At the DFT (r2SCAN) level, the (20-1) surface of NiV4S8 (space group C2/m) (ending in S over 2 S, S and 3 V) shows an E_vac − EF of 5.99 eV. According to DFT (r2SCAN), a (110) slab of D8m pentavanadium trisilicide (terminated by 2 V, with Si beneath) has an E_vac − EF of 4.04 eV.